Calculated properties

PBEsol on HSE06 geometries gives La at the Hf position complexed with C at the O position in m-HfO2 (charge 0, spin 1/2, on the O site with 4 Hf at a mean 2.20 Å, about C1 symmetry, nucleus: La with 6 O at 2.24 to 2.45 Å and 1 C at 2.56 Å, part of the defect, 2.56 Å from the atom with the most spin) an atomic spin population (Voronoi partitioning) of 0.033 electrons.
DD-r2SCAN gives Zr at the Si position complexed with S at the O position in α-quartz SiO2 [P3221] (net spin 0 μB at charge 0 and 1 μB at charge -1) a charge-state transition level (1-/0) referenced to the VBM of 8.70 eV and a charge-state transition level (1-/0) under the CBM of 1.88 eV.
RPBE//r2SCAN+rVV10 predicts that the reaction SiH2Cl* → SiH2* + Cl* (decomposition of an adsorbed fragment; the group's Cl moves to a surface Si atom that is three or more bonds from its site, and its Si atom bonds to a surface Si atom that is two bonds from its site) at the two atoms of one dimer (Si-SiH2Cl and Si-Cl) on otherwise clean 2×1-reconstructed Si(001) under an in-plane strain of +3.0% (2.51 nm² cell) (remark: not checked against measurements; a bare dimer is flat rather than buckled in some state; on this stretched face a flat dimer may be lower; the path was followed in a higher electronic state; the reference surface relaxed to a lower form) has a net energy change on reaction, ΔE of -0.21 eV.